First-principles data

| Crystal | Space group | Theory | Result |
|---|---|---|---|
| YScPd4Al2 | P-6m2 | DFT-r2SCAN | plasma frequency ωp 4.73 eV; root-mean-square Fermi velocity 5.30 ×10⁵ m/s; ρ0λ product 12.7 ×10⁻¹⁶ Ω m²; plasma frequency along the direction where it is lowest 3.72 eV; maximum plasma frequency 5.17 eV; resistivity–mean free path product along the best axis 10.8 ×10⁻¹⁶ Ω m² |
| Ba-Ag-Sn compound Ba₂Ag₂Sn | C2/c, monoclinic | DFT-r2SCAN | avg. Bader vol. (Ba) 29.1 Å^3; avg. Bader vol. (Ag) 28.3 Å^3; avg. Bader vol. (Sn) 39.9 Å^3 |
| C₁₄H₉ClF₂O₂S | P1̄, triclinic | DFT-HSE06 | calculated E_gap 4.34 eV |
| Ta-Pd-Au compound TaPd₁₂Au₃ | P4/mmm, tetragonal | DFT-r2SCAN | EFG tensor eigenvalue Vzz for Ta -3.17 ×10²¹ V/m²; asymmetry parameter of the electric field gradient at Ta 0.00; Ta NQCC (absolute value) 243 MHz; highest-frequency Ta NQR line 52.1 MHz |
| ZnAl14Si | Amm2 | DFT-r2SCAN | single-crystal elastic constant C44 32.8 GPa; single-crystal elastic constant C55 27.8 GPa; single-crystal elastic constant C66 31.6 GPa |
| Mg₄Zn₃Sb₂O₁₂ | C2/c, monoclinic | r2SCAN shifted to the HSE06 gap | direct absorption edge (α = 1 μm⁻¹) 3.70 eV; calculated offset of the absorption onset above the band gap 0.07 eV; direct absorption edge (α = 10 μm⁻¹) 5.23 eV; 589 nm absorption coefficient due to k-conserving transitions 0.00 per μm; ideal solar cell efficiency for a 0.5 μm thick absorber with direct absorption only 0.6 % |
| SrLaScO4 | Cmc21 | DFT-r2SCAN | me*[001] 0.61 m_e; electron m* (∥ a) 0.86 m_e; electron effective mass along b 4.3 m_e |
| CsBBr₄ | Cmcm, orthorhombic | r2SCAN+rVV10 | hole effective mass along the a axis 4.1 m_e; m*h,b 5.6 m_e; hole effective mass along the c axis 26 m_e |
| Ni-Pd-Sn compound Ni₂PdSn₄ | R3̄m, rhombohedral | DFT-r2SCAN | minimum nickel–tin bond distance d_min 2.57 angstrom; minimum nickel–palladium bond distance d_min 2.65 angstrom |
| In₂BiSe (indium bismuth selenide) | I4₁/amd, tetragonal | DFT-HSE06 | calculated band-gap energy (incl. SOC) 0.00 eV |
| AgBiTeO₆ | P3̄1c, trigonal | DFT-r2SCAN | plasma frequency ωp 0.88 eV; root-mean-square Fermi velocity 1.94 ×10⁵ m/s; ρ0λ product 171 ×10⁻¹⁶ Ω m²; plasma frequency along the direction where it is lowest 0.80 eV; maximum plasma frequency 0.92 eV; resistivity–mean free path product along the best axis 169 ×10⁻¹⁶ Ω m² |
| USiAsO | Pmmn, orthorhombic | DFT-r2SCAN | EFG tensor eigenvalue Vzz for Si -1.10 ×10²¹ V/m²; asymmetry parameter of the electric field gradient at Si 0.69; EFG tensor eigenvalue Vzz for As -7.19 ×10²¹ V/m²; asymmetry parameter of the electric field gradient at As 0.35; As NQCC (absolute value) 54.0 MHz; highest-frequency As NQR line 27.6 MHz |
| La-Ni-Ga compound La₂Ni₃Ga | P6₃/mmc, hexagonal | DFT-r2SCAN | density of states at the Fermi level 0.80 per eV per atom |
| Na₃Bi₃USe₈ (sodium bismuth uranium selenide) | R3̄m, rhombohedral | r2SCAN+rVV10 | magnetization M 0.00 μB per atom |
| W-Pd-Zn compound WPd₁₂Zn₃ | P4/mmm, tetragonal | DFT-r2SCAN | calculated E_gap 0.00 eV |
| Fe-Ni-Cu compound FeNi₄Cu₂ | C2/m, monoclinic | DFT-r2SCAN | Fe 3d partial density of states at the Fermi level per eV per Fe atom 0.68; Ni 3d partial density of states at the Fermi level per eV per Ni atom 1.00; Cu 3d partial density of states at the Fermi level per eV per Cu atom 0.21 |
| Mg-Pd-Zn compound Mg₃PdZn₂ | P4/mmm, tetragonal | DFT-r2SCAN | V/N 16.7 Å³/atom |
| GaMoO₄F | P4/nmm, tetragonal | DFT-r2SCAN | mean atoms-in-molecules (AIM) charge on Ga 2.16 e; mean atoms-in-molecules (AIM) charge on Mo 2.81 e; mean atoms-in-molecules (AIM) charge on O -1.04 e; mean atoms-in-molecules (AIM) charge on F -0.79 e |
| K₂NpPuTe₄ (potassium neptunium plutonium telluride) | P2/m, monoclinic | r2SCAN+rVV10 | minimum plutonium–tellurium bond distance d_min 3.16 angstrom; minimum neptunium–tellurium bond distance d_min 3.17 angstrom; minimum potassium–tellurium bond distance d_min 3.54 angstrom |
| Li5Pt2Si | P-4m2 | DFT-r2SCAN | minimum lithium–platinum bond distance d_min 2.47 angstrom; minimum platinum–silicon bond distance d_min 2.47 angstrom; minimum Li–Li interatomic distance 2.54 angstrom |
| CdTi(PO4)2 | C2/m | r2SCAN shifted to the HSE06 gap | direct absorption edge (α = 1 μm⁻¹) 4.06 eV; calculated offset of the absorption onset above the band gap 0.16 eV; direct absorption edge (α = 10 μm⁻¹) 4.60 eV; 589 nm absorption coefficient due to k-conserving transitions 0.00 per μm; ideal solar cell efficiency for a 0.5 μm thick absorber with direct absorption only 0.0 % |
| MnPuI6 | P-31m | r2SCAN+U+rVV10 shifted to the HSE06 gap | refractive index at 589 nm (E ⊥ c) 2.30; c-axis refractive index at 589 nm 2.07 |
| GdClF₂ | Cmcm, orthorhombic | r2SCAN shifted to the HSE06 gap | refractive index extrapolated to infinite wavelength 1.70; high-frequency dielectric constant ε∞ 2.88; 589 nm refractive index 1.71; long-wavelength Δn 0.086; refractive-index anisotropy at 589 nm 0.092; Abbe no. 72 |
| Y2PdPt3Ga4 | P-4m2 | DFT-r2SCAN | EFG tensor eigenvalue Vzz for Y 5.34 ×10²¹ V/m²; asymmetry parameter of the electric field gradient at Y 0.03; EFG tensor eigenvalue Vzz for Pd 3.30 ×10²¹ V/m²; asymmetry parameter of the electric field gradient at Pd 0.00; Pd NQCC (absolute value) 52.6 MHz; highest-frequency Pd NQR line 15.8 MHz |
| KLu(CO₃)₂ | C2/c, monoclinic | DFT-HSE06 | calculated direct gap Eg^dir 6.44 eV; calculated band-gap energy (incl. SOC) 6.44 eV |
| GaBO₃ | Pnma, orthorhombic | DFT-r2SCAN | mean atoms-in-molecules (AIM) charge on Ga 2.08 e; mean atoms-in-molecules (AIM) charge on B 2.43 e; mean atoms-in-molecules (AIM) charge on O -1.50 e |
| KCeO2 | R-3m | DFT-HSE06 | calculated E_gap 2.75 eV |
| C21H30AuF6Sb | R3 | DFT-HSE06 | calculated direct gap Eg^dir 4.70 eV; calculated band-gap energy (incl. SOC) 4.67 eV; calculated smallest direct gap including spin–orbit coupling (SOC) 4.67 eV |
| SrNiSi₂ (strontium nickel silicide) | R3̄m, rhombohedral | DFT-r2SCAN | L* 67; redness (a*) 0.00; color parameter b* 3; chroma C* 3 |
| Ir-Pd-Pt compound IrPdPt₆ | P4/mmm, tetragonal | DFT-r2SCAN | mean atoms-in-molecules (AIM) charge on Ir 0.20 e; mean atoms-in-molecules (AIM) charge on Pd 0.14 e; mean atoms-in-molecules (AIM) charge on Pt -0.06 e |
| Sc-Mn-Ga compound ScMnGa₂ | Cmcm, orthorhombic | DFT-r2SCAN | density of states at the Fermi level 0.50 per eV per atom |
| CsK(SH)2 | Pm | r2SCAN+rVV10 | avg. Bader vol. (Cs) 37.7 Å^3; avg. Bader vol. (K) 24.7 Å^3; avg. Bader vol. (H) 7.9 Å^3; avg. Bader vol. (S) 39.9 Å^3 |